Computed values

Task: estimate the r2SCAN+rVV10 result for the etch step *MoO2 + *Cl → MoO2Cl(g) (the Mo is an adatom, and takes Cl from the terrace) on Mo(110) with 5.4 Cl per nm² on its terrace (1.12 nm² cell) (remark: not checked against measurements; the open-shell product is less sure).
Answer: desorption energy of the gaseous product (from its lowest adsorbed form found) 5.33 eV

Task: estimate the DFT (PBEsol) result for planar-constrained hexagonal h-Al0.67Sc0.33N with 8.33% of the cations replaced by Ga (clamped to the wurtzite phase's (0001) plane at +1% biaxial strain, one quasi-random Al28Sc16Ga4N48 cell) (remark: not checked against measurements).
Answer: energy relative to the wurtzite film 147.1 meV per formula unit

Q: What does ωB97M-V//ωB97X-D3(BJ) give for gaseous BHCl (name: chlorohydridoboron)?
A: The change in the cation's energy on relaxing from the neutral's geometry is -1.22 eV and the change in the anion's energy on relaxing from the neutral's geometry is -0.48 eV.

Task: estimate the HSE06 + Boltzmann transport with a constant mean free path result for YPtIn (P-62m, hexagonal) (r2SCAN structure) (remark: the same calculation in r2SCAN missed its lab check; so anisotropic that a polycrystal's value can lie far from the mean).
Answer: ordinary weak-field Hall coefficient at 295 K (negative if electron-like) (field along a) 2.10 ×10⁻¹⁰ m³/C, ordinary weak-field Hall coefficient at 295 K (negative if electron-like) (field along c) 9.34 ×10⁻¹⁰ m³/C and ordinary weak-field Hall coefficient at 295 K (negative if electron-like) (averaged over directions) 4.51 ×10⁻¹⁰ m³/C

Q: What does transition-state theory on r2SCAN+rVV10 give for the reaction O-H* + Hf(NMe2)4 → O-Hf(NMe2)3* + HNMe2 (Hf(NMe2)4 = tetrakis(dimethylamido)hafnium) at a full inhibitor layer of methanesulfonic acid (bound by MeSO3H + OH* → CH3SO3* + H2O; 3.4 per nm²), less one molecule per cell, on a-SiO2 slab with 4.1 surface OH per nm² (1.45 nm² cell, gas at 10 Pa) (remark: not checked against measurements; an unconfirmed saddle; one patch of a glass that a learned potential made; the slab has a lower form; with estimated vibrations)?
A: The log10 of the net rate per site in s⁻¹, ignoring competing reactions (150 °C) is 2.2, the log10 of the net rate per site in s⁻¹, ignoring competing reactions (250 °C) is 0.7 and the log10 of the net rate per site in s⁻¹, ignoring competing reactions (350 °C) is -0.3.

Q: What does ωB97M-V//r2SCAN+rVV10 give for the reaction Y(Me2amd)* + 2 F* → Y vacancy + YF2(Me2amd)(g) (Me2amd = N,N'-dimethylacetamidinate) at a top Y atom (originally bonded to 8 F) on YF3(010) (1.66 nm² cell) (remark: not checked against measurements)?
A: The desorption energy of the etch product is 5.97 eV.

Task: estimate the HSE06 on r2SCAN geometries result for an O atom (bonded to 3 In and 1 Ga; to 2 In and 1 Ga without the defect; 2.60 Å from the defect) at an O vacancy (charge 0; the missing O was bonded to 1 In and 2 Ga; nearest metals In at 1.6 Å, Ga at 1.7 Å, Ga at 2.9 Å, In at 3.1 Å and Zn at 3.4 Å) in a-InGaZnO (In:Ga:Zn = 1:2:1) (remark: such values missed their lab check; a learned potential made the glass; includes a lasting rearrangement of the glass).
Answer: quadrupole coupling C_Q of ¹⁷O -2.14 MHz

Task: estimate the PBE0-D3(BJ)//ωB97X-D3(BJ) result for the electron-induced ion-pair dissociation of gaseous FeBr(CO)3 into CO⁺ and FeBr(CO)2⁻ (remark: not checked against measurements; the double hybrid and the other functionals disagree; a ground state's spin is unsure).
Answer: thermochemical threshold energy at 0 K 12.69 eV